DFT results

Task: estimate the HSE06 hybrid DFT result for H_i defect near the interface of nitrided SiO2 on the (11-20) face of 4H-SiC (depth 3.7 Å on the 4H-SiC side of interface 1, 1-C/1-Si bonded at q = +1, 3-fold Si bonded at q = -1) (remark: one site in one model).
Answer: net spin moment (charge state +1) 0.00 μB, length of the H atom's shortest bond, to C (charge state +1) 1.108 Å and intrinsic atomic orbital (IAO) charge of the H atom (charge state +1) 0.26 e

Task: estimate the HSE06 hybrid DFT result for a Si vacancy with added 4 H near the interface of Si4O5N2 on Si(001) (1.0 Å into the Si from interface 1) (remark: one site in one model).
Answer: net spin moment (charge state +2) 0.00 μB